DFT results

We ran LDA on MgMn$_2$SbBi (P3m1, trigonal) and found that its density is 7.988 g/cm3, its mean nearest-neighbor separation is 2.564 Å, its cell parameter a is 3.522 Å, its c lattice constant is 8.996 Å and its mean distance between the magnesium site and the 6 closest atoms is 3.046 Å.
When Cs2Tl2Br3Cl3 (Fmm2) (+0.8% uniaxial strain along [010]) is calculated with PBEsol, the electron band mass is 0.23 m₀.
We ran PBEsol on Mg2CdZnO4 (C2/m) (-1% biaxial strain in the (100) plane) and found that its mean atomic volume is 10.4 Å³/atom.
We ran WC on LaOs$_3$Sn$_2$ (P6/mmm, hexagonal) and found that its mean density of states in a window of roughly ±0.2 eV centred on E$_F$ is 1.176 states/eV per atom.
When GeTiO4 (F-43m) (on the lattice of GeSiO4) is calculated with LDA, the electron band mass is 3.27 m₀.
We ran PET-OMat-S (machine-learned potential) on ZrNbNi2Si4 (Pmmm) and found that its min. optical phonon freq. at Γ (imag. as negative) is -169.4 cm⁻¹.
When PbTiN$_2$ (P3m1, trigonal) is calculated with PET-MAD-S 1.6+D3(BJ) (machine-learned potential), the mean atomic volume is 16.7 Å³/atom.
We ran PBE+D3(BJ) on SnSTe (P3m1, trigonal) (+2% uniaxial strain along [0001]) and found that its mean density of states in a window of roughly ±0.4 eV centred on E$_F$ is 0.394 states/eV per atom, its E(ε) − E(0) is 0.685 meV atom⁻¹ and its uniaxial stress (tension positive) is 0.445 GPa.
When Ca$_2$PCl (P3m1, trigonal) is calculated with PET-MAD-S 1.6 (machine-learned potential), the Hill-averaged shear modulus G$_H$ is 9.56 GPa, the E$_{VRH}$ is 26.52 GPa, the second-order elastic constant C$_{11}$ is 68.71 GPa, the second-order elastic constant C$_{12}$ is 23.14 GPa, the second-order elastic constant C$_{13}$ is 24.42 GPa and the second-order elastic constant C$_{33}$ is 72.98 GPa.
We ran LAK on K$_3$BiO$_3$ (P2$_1$3, cubic) and found that its calculated E$_g$ is 3.69 eV.
When ZnO (F-43m) is calculated with HSE06@PBE, the calculated E$_g$ is 2.44 eV. Measurements on it find a band gap of 3.27 eV (zinc blende).
When AlB2-type HfB2 (P6/mmm) is calculated with rev-vdW-DF2, the min. optical phonon freq. at Γ (imag. as negative) is 441.5 cm⁻¹.
When Co$_7$PtPd$_6$ (P4/mmm, tetragonal) (at 8 GPa) is calculated with PBEsol, the calculated E$_g$ is 0.00 eV.
We ran WC on orthorhombic chromium monoboride (+2% uniaxial strain along [010], other dimensions held) and found that its mean density of states in a window of roughly ±0.2 eV centred on E$_F$ is 0.692 states/eV per atom and its average v$_F$ is 3.306 10⁵ m/s.
When KLaSn$_2$O$_6$ (P4/mmm, tetragonal) is calculated with SCAN (remark: doubtful), the hole effective mass (harmonic mean over directions) is 1.841 m₀.
We ran PBEsol on epsilon-triiron nitride (+2% biaxial strain in the (11-20) plane, other dimensions held) and found that its total magnetic moment per atom is 1.51 μB per atom. As measured, unstrained Fe3N (ε, P6322) has a saturation moment per atom of 1.49 μB (298 K).